DFT results

At the HSE12s level, Cs2F4KRb in #10 (remark: doubtful) shows a hole mass (harmonic mean over directions) of 2.429 m_e.

At the DFT (r2SCAN) level, Fe3Nb2Sn2 in #160 shows a hole mass (harmonic mean over directions) of 1.040 m_e.

At the LAK level, RbScO2 in R-3m (remark: doubtful) shows a hole mass (harmonic mean over directions) of 1.404 m_e.

At the DFT (PBEsol) level, KNbO6Sc2 in #12 (remark: doubtful) shows a hole mass (harmonic mean over directions) of 2.374 m_e.

At the DFT (r2SCAN) level, AgInTe2 in #121 (remark: doubtful) shows a hole mass (harmonic mean over directions) of 0.607 m_e.

According to DFT (PBEsol), Ag2HfO6W in #148 has a hole mass (harmonic mean over directions) of 1.839 m_e, a shear modulus (Hill average) of 66.75 GPa, a Young's modulus (Hill average) of 179.0 GPa, an elastic constant C11 of 290.8 GPa and an elastic constant C12 of 128.3 GPa.

According to DFT (r2SCAN), MgCd2SeSTe in Cm (remark: doubtful) has a hole mass (harmonic mean over directions) of 0.377 m_e.

At the rSCAN level, Ti2Pt2GeSi in R3m shows a hole mass (harmonic mean over directions) of 0.667 m_e.

At the DFT (PBEsol) level, CdF6KY in #149 (remark: doubtful) shows a hole mass (harmonic mean over directions) of 8.474 m_e.

At the DFT-LDA level, K2Li2MgTe4Zn in #8 shows a hole mass (harmonic mean over directions) of 0.485 m_e.

At the DFT (r2SCAN) level, CdHgS6Zn4 in #156 shows a hole mass (harmonic mean over directions) of 0.567 m_e.

At the r²SCAN+rVV10 level, MgMoO4 in C2/c (remark: doubtful) shows a hole mass (harmonic mean over directions) of 1.452 m_e.

At the mBEEF level, HfSn2SSe5 in P3m1 shows a hole mass (harmonic mean over directions) of 0.565 m_e.

According to MN15-L, AgRbTe in #187 has a hole mass (harmonic mean over directions) of 0.255 m_e.

At the PBEsol+D3(BJ)-ATM level, BrCl4IRb2Se in #107 (remark: doubtful) shows a hole mass (harmonic mean over directions) of 1.003 m_e.

At the DFT (PBEsol) level, Ca2HfZrO6 in C2/m shows a hole mass (harmonic mean over directions) of 0.925 m_e, a shear modulus (Hill average) of 70.83 GPa, a Young's modulus (Hill average) of 183.1 GPa, a highest zone-centre vibration of the computed cell of 719.8 cm⁻¹, an energy of mixing from CaZrO3 and CaHfO3 in the Cmcm structure of 0.246 meV/atom and a Poisson's ratio (Hill average) of 0.292.

According to r²SCAN+D3(BJ), Hf2O8TaY in #119 (remark: doubtful) has a hole mass (harmonic mean over directions) of 2.405 m_e.

According to DFT (r2SCAN), Ga2Li2SSe3 in #5 has a hole mass (harmonic mean over directions) of 0.528 m_e, a shear modulus (Hill average) of 20.73 GPa, a Young's modulus (Hill average) of 53.37 GPa, a Poisson's ratio (Hill average) of 0.287 and a longitudinal speed of sound in a polycrystal of 4.216 km/s.

At the hybrid DFT (HSE06) level, AlIn3Mg2Se8 in #166 shows a hole mass (harmonic mean over directions) of 0.584 m_e and an energy of mixing from MgAl2Se4 and MgIn2Se4 in the Fd-3m structure of 10.59 meV/atom.

At the DFT (PBEsol) level, InLiS2 in #164 (remark: doubtful) shows a hole mass (harmonic mean over directions) of 0.590 m_e.

At the hybrid DFT (HSE06) level, Al4AsNP2 in #6 (remark: doubtful) shows a hole mass (harmonic mean over directions) of 0.368 m_e.

At the DFT (PBEsol) level, CdO6TeTi in #149 (remark: doubtful) shows a hole mass (harmonic mean over directions) of 1.940 m_e.

At the vdW-DF3-opt2 level, AuBrCa2O2 in #166 (remark: doubtful) shows a hole mass (harmonic mean over directions) of 7.017 m_e.

According to r²SCAN+D3(BJ), AlInSe4 in #12 has a hole mass (harmonic mean over directions) of 0.600 m_e and a highest zone-centre vibration of the computed cell of 337.9 cm⁻¹.